Simulation summary

## low-cristobalite SiO2 (101) facet terminated by single silanols at 4.9/nm², C atom (in C2F3O2; bonded to 3 F and C) of the adsorbed product of the step OH* + CF3COOH → O2CCF3* + H2O, coverage = 0.61/nm2
PBEsol ΔSCF on r2SCAN+rVV10 geometries results
remark: not checked against measurements; the product may have lower forms
C 1s binding energy shift relative to C bonded to 3 F and C in gas-phase CF3COOH: -0.68 eV

## SiIOC(CH3)(CHC(CH3)(O)) adsorbed on Ni/Si-terminated NiSi(111)
rev-vdW-DF2 results
minimum bond length from adsorbed-species carbon to surface silicon: 1.96 Å
minimum bond length from adsorbed-species oxygen to surface silicon: 1.69 Å
shortest adsorbate-surface Si-Si bond length: 2.34 Å
longest C-C bond length in the adsorbate: 1.57 Å
longest intra-adsorbate C-O bond length: 1.47 Å
O–Si bond length in the adsorbate: 1.66 Å

## the reaction CHC* → CH* + C* on Si-terminated Mo5Si3(110)
harmonic transition-state theory on r2SCAN+rVV10//rev-vdW-DF2 results
remark: the same calculation in rev-vdW-DF2 missed its lab check on barriers; the barrier may be far too high, as the path may not begin at the reactant's lowest pose
log10 of the forward rate coefficient in s⁻¹ at 200 °C: -6.0
log10 of the forward rate coefficient in s⁻¹ at 300 °C: -2.8
log10 of the forward rate coefficient in s⁻¹ at 400 °C: -0.5
log10 of the reverse rate constant in s⁻¹ at 300 °C, per site at unit coverages: -0.5

## the gas-phase dissociative ionization e⁻ + Si(CF3)F2 → SiF2⁺ + CF3 + 2 e⁻
ωB97M-V//ωB97X-D3(BJ) results
remark: not checked against measurements
minimum energy thermochemically required for the reaction at 0 K: 12.09 eV

## Al adatom on the Al-terminated (11-1) surface of C2/m CuAl, lowest-energy surface rearrangement found without enlarging the surface cell, lattice angle β = 125°
RPBE + transition-state theory with r2SCAN vibrations results
remark: the same calculation in r2SCAN missed its lab check on pure metals' adatoms; a lower path may exist; another, rearranged cut of this plane is lower; this form of the face wouldn't be stable in equilibrium
log10 of the single-defect diffusivity transverse to [1-10] in cm² s⁻¹ at 300 °C: -8.4

## bare tungsten(110), reaction [C2H3O2]* + Ru(tmm)(CO)3 → [C2H3O2]Ru(tmm)(CO)2* + CO (Ru(tmm)(CO)3 = tricarbonyl(trimethylenemethane)ruthenium) at a full inhibitor layer of acetic acid (bound by AcOH → C2H3O2* + ½ H2; 7.4 per nm²), surface cell area 1.48 nm², p = 10 Pa
transition-state theory on rev-vdW-DF2//r2SCAN+rVV10 results
remark: not checked against measurements; an unconfirmed saddle; with estimated vibrations
log10 of the net rate per site in s⁻¹ at 150 °C, ignoring competing reactions: -19.0
log10 of the net rate per site in s⁻¹ at 250 °C, ignoring competing reactions: -16.0
log10 of the net rate per site in s⁻¹ at 350 °C, ignoring competing reactions: -13.9

## acid hydrolysis of the Y–O bond in the Y2O3 cluster model YCl2(H2O)-OY(OH)2(H2O) by aqueous H3O⁺, with 3 extra water molecules treated explicitly, 1 mol L⁻¹ etchant, via hydrolysis
r2SCAN-D4/SMD//B3LYP-D4 results
remark: this method missed its lab check; the metal has fewer neighbors than in many solids, so may react far more easily than its film; the metal may hold too few waters; ωB97M-V's barriers on metals are below measured ones; forms with a further bridge, which can be much lower, were left out
ΔG‡ at 25 °C (maximum rise in G from the reactants or any prior minimum): 50.3 kJ mol⁻¹
log10 of the Eyring rate constant per bond (s⁻¹) at 25 °C and 1 M etchant: 4.0

## elementary step (CH3)3CN* + * → CH3C(CH2)(CH3)N* + H* on tetragonal WSi2(112) with Si termination
optB88-vdW//rev-vdW-DF2 results
remark: the same calculation in rev-vdW-DF2 missed its lab check
barrier height from the adsorbed reactant to the transition state: 1.67 eV

## diamond (carbon), complex formed by a substitutional arsenic impurity and a substitutional nitrogen impurity (As(C)–N(C)), lowest-energy configuration for each charge state
HSE06 results
(+1/0) thermodynamic transition level above the valence band edge: 2.91 eV
pressure coefficient of the energy separation from the VBM up to the (+1/0) level: 0 meV/GPa
d(E_C − E_T)/dp, +1/0 level: 6 meV/GPa

## zincblende Ge0.5Si0.5, Gd-for-Ge substitution
r2SCAN with HSE06 band edges results
remark: this method missed its lab check
upper limit of the stable charge-state range: 1 e
lowest stable charge state: -1 e

## periclase (magnesium oxide), titanium atom occupying a magnesium lattice site (Ti(Mg)), charge +2, defect conc. 1E20 cm-3, w/o free-carrier scattering
PBEsol (partly with r2SCAN force constants) + T-matrix and Boltzmann transport results
remark: the same calculation in r2SCAN missed its lab check on dopants that give free carriers; the defect's scattering is probably a little low
LTC at room temperature with the defect modelled solely by changes in interatomic force constants: 45.4 W m-1 K-1

## AlF2I on the mixed aluminum/iridium-terminated IrAl (110) surface
RPBE//rev-vdW-DF2 results
remark: the same calculation in rev-vdW-DF2 missed its lab check; a pose with a barely broken bond is lower; some starts fell apart, so it may be short-lived
E_ads (negative if bound): -1.71 eV
E_f (vs. Al(s), HF(g), HI(g), H2(g)): -4.95 eV